tetragonal Zr2Sb [No. 139] | DFT-PBEsol | intrinsic resistivity at 300 K: 47.0 μΩ cm
orthorhombic nickel monosilicide [No. 62] | DFT-PBEsol | intrinsic resistivity at 300 K: 8.8 μΩ cm; vs experiment: resistivity 10.5 μΩ cm (298 K)